{"compound": "RbZnScTe3", "space_group": "Cmcm", "method": "r2SCAN+rVV10", "electric field gradient (EFG) V_zz at rubidium nuclei [×10²¹ V/m²]": 1.20, "EFG asymmetry parameter η at the Rb site": 0.24, "size of the Rb NMR quadrupolar coupling C_Q [MHz]": 3.87, "highest pure quadrupole resonance frequency of rubidium [MHz]": 1.95, "electric field gradient (EFG) V_zz at zinc nuclei [×10²¹ V/m²]": -2.02, "EFG asymmetry parameter η at the Zn site": 0.83}
{"compound": "Au₇Cr", "space_group": "Fm3̄m, cubic", "method": "DFT (r2SCAN)", "elastic constant C11 [GPa]": 167, "elastic constant C12 [GPa]": 136, "elastic constant C44 [GPa]": 36.6}
{"compound": "C₉H₂₀N₂O₄", "space_group": "Cmc2₁, orthorhombic", "method": "r2SCAN+rVV10", "2p-projected electron count per C site in the occupied bands": 3.0, "C 2p-band center vs. VBM (occupied states) [eV]": -4.26, "1s-projected electron count per H site in the occupied bands": 0.7, "H 1s-band center vs. VBM (occupied states) [eV]": -4.89, "2p-projected electron count per O site in the occupied bands": 4.6, "O 2p-band center vs. VBM (occupied states) [eV]": -3.03}
{"compound": "CuPt4Se8", "space_group": "F-43m", "method": "DFT (r2SCAN)", "D(E_F) with spin-orbit interaction [per eV per atom]": 0.40}